First-principles data

amorphous oxide with a metal composition of In:Ga:Zn = 4:2:3, O atom (bonded to 4 In at 2.19 to 2.29 Å), defect-free, quenched sample 1
functional: HSE06 on r2SCAN geometries
remark: such values missed their lab check; a learned potential made the glass
C_Q(¹⁷O): 1.98 MHz

thermal ALD of Ru on Ru(0001) from Ru(C2H5)Cp(CO)2, then O2, doses: 10 Pa for 2 s then 100 Pa for 10 s, with 5 s purges
functional: a mean-field microkinetic model on RPBE//rev-vdW-DF2 (worse than guessing on published processes)
remark: this model missed its lab check; the model has no sink for the precursor's carbon, so any that stays limits growth; self-limited growth
net Ru GPC at 300 °C: 0.60 atoms/nm²

decomposition of an adsorbed C6 chain to adsorbed CCCC and adsorbed C2 on silicon-terminated CoSi₂(111), chain-C6: a chain of bare carbon atoms
functional: harmonic transition-state theory on optB88-vdW//rev-vdW-DF2
remark: the same calculation in rev-vdW-DF2 missed its lab check on barriers; the surface itself rearranges
base-10 logarithm of the forward reaction rate constant in s⁻¹ at 200 °C: 4.1
base-10 logarithm of the forward reaction rate constant in s⁻¹ at 300 °C: 5.8
base-10 logarithm of the forward reaction rate constant in s⁻¹ at 400 °C: 7.0
log10 of the reverse rate constant in s⁻¹ at 300 °C, per site at unit coverages: 7.9

CH₃CHCHC_ads → CH₂CHCHC_ads + H_ads on silicon-terminated Mo₃Si(110)
functional: harmonic transition-state theory on rev-vdW-DF2
remark: this method missed its lab check on barriers
base-10 logarithm of the forward reaction rate constant in s⁻¹ at 200 °C: 2.0
base-10 logarithm of the forward reaction rate constant in s⁻¹ at 300 °C: 3.8
base-10 logarithm of the forward reaction rate constant in s⁻¹ at 400 °C: 5.1
log10 of the reverse rate constant in s⁻¹ at 300 °C, per site at unit coverages: 7.6

2-atom Mo cluster on chlorinated monoclinic HfO2(-111), with 2.3 terminal Cl and 6.9 bridging Cl per nm², lowest form found, including any reaction with the surface
functional: rev-vdW-DF2
remark: the same calculation in r2SCAN+rVV10 missed its lab check; may include a change of the surface itself; it reacts with the surface, and a lower structure may well be missing
energy released per atom when isolated adatoms aggregate into the cluster (positive if exothermic): 1.38 eV
formation energy per atom with respect to bulk metal: 2.95 eV
E_b = (E_slab + n E_atom − E_cluster/slab)/n: 3.81 eV

gas-phase reaction cyclo[CH(CH3)CH2CH2CH2CH2] → cyclo[CH2CH2CH2CH2CH] + CH3
functional: CCSD(T)//PBE0-D3(BJ)
ΔH_298K of reaction: 358.2 kJ mol⁻¹

a-InZnO (In:Zn = 1:1), In atom (with a share of the trapped electrons; neighbours O at 2.05, 2.19 and 2.21 Å; nearest metal Zn at 2.64 Å; 4.04 Å from the defect) at interstitial H (charge -1; as a hydroxyl; nearest metals Zn at 2.4 Å, Zn at 2.6 Å, Zn at 2.7 Å, Zn at 2.7 Å and Zn at 2.9 Å)
functional: HSE06 ΔSCF on r2SCAN geometries
remark: not checked against measurements; a learned potential made the glass; it may ionize in a larger cell; metals trap two of the electrons, and in HSE06 such forms are almost never as stable as charge +1; includes a lasting rearrangement of the glass; without the cell's charged background, about 0.2 eV higher per unit of positive charge
In 3d binding energy relative to the average for indium in the defect-free film: -0.49 eV

zirconium mononitride (ZrN) [Fm-3m], random substitution of zirconium by aluminum, 12.0 per 100 lattice sites, or 24% of the Zr sites
functional: PBEsol
shortest Al–Al distance: 2.95 Å
d_min(Al–Zr): 3.04 Å
d_min(Al–N): 1.99 Å
shortest Zr–Zr distance: 3.09 Å
d_min(Zr–N): 2.19 Å
shortest N–N distance: 2.78 Å

an O vacancy with 2 N in place of 2 O beside it near the interface of amorphous SiO2 on amorphous InGaZnO4 (model 2), 0.5 Å into the amorphous InGaZnO4 from interface 2
functional: HSE06
remark: one site in one model; the defect moves or rebonds away from this site
M_tot (spin) for charge state -2: 0.00 μB

half-monolayer (2×1) phase of O in triply coordinated sites on Mo(110), Cl atom (bonded to 3 Mo of the surface) of adsorbed atomic Cl, coverage 0.89 per nm²
functional: r2SCAN ΔSCF on r2SCAN+rVV10 geometries
remark: not checked against measurements
Cl 2p3/2 core-level shift (CLS) from Cl bound to H in gas-phase HCl after conversion to the vacuum scale by adding the adsorbate-free surface's work function: -3.41 eV
initial-state term of ΔE_B(Cl 2p3/2) relative to Cl attached to H in HCl gas, after adding the work function Φ of the adsorbate-free surface: 0.88 eV
electronic relaxation part of the work-function-corrected chlorine 2p3/2 XPS shift vs. Cl attached to H in HCl vapour (Φ of the adsorbate-free surface added): -4.29 eV

amorphous Al₂O₃ film surface with an areal OH density of 7.2/nm², reaction O-H* + Hf(OtBu)4 → O-Hf(OtBu)3* + tBuOH (Hf(OtBu)4 = tetrakis(tert-butoxo)hafnium), 2.22 nm² cell, gas at 10 Pa
functional: transition-state theory on HSE06-D3(BJ)//r2SCAN+rVV10
remark: r2SCAN+rVV10 missed its lab check on sticking probabilities; an approximate top, which may be no true saddle; includes a surface proton's move; one patch of a glass that a learned potential made; other bonds change too; the slab has a lower form
Arrhenius activation energy at 250 °C, relative to the adsorbed state: 0.19 eV
log10 of the surface reaction rate constant relative to the adsorbed state, k in s⁻¹, T = 250 °C: 10.4

gaseous IrO2H, name: hydridodioxoiridium
functional: B2GP-PLYP-D3(BJ)//ωB97X-D3(BJ)
remark: not checked against measurements
vertical ionisation energy (VIE): 10.77 eV
adiabatic ionization energy: 10.90 eV
vertical first electron affinity: 1.14 eV
AEA: 1.66 eV
vertical detachment energy of the anion: 1.78 eV